First-principles data

DFT-PBE gives Zr2TiSiO8 (Cmmm) a calculated band gap of 1.60 eV.
DFT (r2SCAN) predicts that Al2AsSb (R3m) (+2% uniaxial strain along [11-20]) has a calculated band gap of 0.74 eV.
GW (G₀W₀@PBE) predicts that TiGeO4 (Cmmm) (on the lattice of SnGeO4) has a calculated band gap of 2.10 eV.
GW (G₀W₀@PBE) gives rutile germanium(IV) oxide (P42/mnm) (-3% biaxial strain in the (001) plane) a calculated band gap of 3.47 eV. As measured, unstrained GeO2 (rutile, P42/mnm) has a band gap of 4.6 eV.